Calculated properties

compound; space group; case; method; result; expt.
rock-salt YS; Fm-3m; -; GGA-PBEsol; compression modulus 105 GPa; bulk modulus = 96.95 GPa
lead(II) selenide (PbSe); Fm-3m, cubic; at 4 gigapascals; GGA-PBEsol; "polycrystalline longitudinal sound velocity 3.603 km s⁻¹; polycrystalline transverse sound velocity 1.946 km s⁻¹; elastic Debye temperature θD 216.5 K"; "PbSe (Fm-3m) at ambient pressure: longitudinal speed of sound = 3200 m/s (300 K, ultrasonic pulse-echo); PbSe (NaCl type, Fm-3m) at ambient pressure: transverse speed of sound = 1760 m/s, or 1.76 km/s; PbSe (cubic, Fm-3m) at ambient pressure: Debye temperature = 138 K (single crystal)"